[r²SCAN+rVV10] isolated W adatom on one Ru layer pseudomorphic with Ir(111) (remark: the added element's arrangement is assumed): ΔE_hcp-fcc = -0.454 eV